First-principles data

HSE06 on r²SCAN geometries (VASP) run on CdSe (space group P63mc), interstitial Na at the I2 stacking fault on (0001), charge +1, relative to its lowest site in the bulk on the polar fault's lower-energy side (remark: not checked against measurements; uncertain by about 0.01 eV from the potential step across the fault) finished: site energy at 2.2 Å from the fault center toward the anion face, next to 4 Cd and 6 Se = 0.274 eV, site energy at 5.5 Å from the fault center toward the anion face, next to 6 Se and 3 Cd = -0.001 eV
r²SCAN+rVV10 on rescaled PBEsol geometries run on Cu (space group Fm-3m, cubic), Pt impurity on the (111) surface, stepped (557) surface, unreconstructed, close-packed {100}-faceted steps, 12.4 Å terraces, Pt spacing 7.6 Å along the step, referenced to substitutional Pt on a mid-terrace top-layer Cu site (remark: not checked against measurements) finished: site energy E_site of an impurity substituting for a host Cu atom in the step-edge row = 0.27 eV, substitutional site energy at a surface-layer Cu position at the step bottom = -0.05 eV, site energy as a step-attached adatom (extra Cu atom referenced to the bulk) = 0.84 eV, site energy of the solute adsorbed on the terrace, with a bulk reservoir for the extra copper atom = 1.96 eV